Task: estimate the r2SCAN+rVV10 result for monoclinic Cu2PbSe2SiTe2 (C2) (remark: doubtful).
Answer: me* 0.27 mₑ

Q: What does r2SCAN+D3(BJ) give for Al4SeS3H4 (P1) (remark: doubtful)?
A: The me* is 0.78 mₑ.

Q: What does MS2 give for orthorhombic AlCaGaSe4 (Ama2)?
A: The me* is 0.45 mₑ.

Task: estimate the DFT (PBEsol) result for cubic aluminum orthoniobate (F-43m).
Answer: me* 2.21 mₑ

Task: estimate the LDA (VWN) result for rhombohedral ordered GeSe0.5Te0.5 (R3m) (remark: doubtful: the gap is so narrow that the bands may be inverted).
Answer: me* 0.21 mₑ

Task: estimate the mBEEF result for Rb2Li2MgZnSe4 (C222).
Answer: me* 0.28 mₑ

Q: What does DFT (PBEsol) give for hexagonal Ca3O9SrTa2 (P6_3/m)?
A: The me* is 1.65 mₑ.

Q: What does r2SCAN+rVV10 give for Hf3TeS2H3Br3 (Cm) (remark: doubtful)?
A: The me* is 0.69 mₑ.

Q: What does r2SCAN meta-GGA give for trigonal HgMgS3Zn (P3m1)?
A: The me* is 0.16 mₑ.

Q: What does r2SCAN meta-GGA give for monoclinic AsCd2P3Sn2 (C2)?
A: The me* is 0.05 mₑ.

Q: What does r2SCAN+D3(BJ) give for monoclinic Ga2In2STe5 (Cm)?
A: The me* is 0.19 mₑ.

Task: estimate the mBJ result for tetragonal AlAuS2 (I-42d).
Answer: me* 0.25 mₑ

Task: estimate the BLYP result for Rb2SeBr4 (I4/mmm).
Answer: me* 0.90 mₑ

Task: estimate the r2SCAN meta-GGA result for cubic K2O6TeZr (Fm-3m).
Answer: me* 0.41 mₑ

Q: What does mBJ give for ZnHgSi2O6 (R3)?
A: The me* is 0.36 mₑ.

Q: What does DFT (PBEsol) give for SnPtS4 (Imma)?
A: The me* is 0.44 mₑ.